Simulation summary

Task: estimate the DFT-r2SCAN result for NaAuS2 [P4/mbm] (remark: without LO-TO splitting).
Answer: top zone-centre optical mode 335 cm^-1

Q: What does r²SCAN+rVV10 give for HgVO3 [No. 14] (remark: without LO-TO splitting)?
A: The top zone-centre optical mode is 995 cm^-1.